Simulation summary

Rb₂Tl₂V₂O₇ (space group P3̄m1) (temperature: 300) was studied in Boltzmann equation in PBEsol, where its mean width of the phonons, as a share of their frequency, at 300 K by the Boltzmann equation in PBEsol equals 12.85 %.